HBr on a (2×1)-O overlayer at threefold hollows on Mo(110), θ_O = 1/2 ML, coverage 0.89 per nm², reacted: split into Br (on Mo) and H (on Mo), 1 Br-H bond opened; RPBE; minimum Br-Mo distance between adsorbate Br and surface Mo 2.67 Å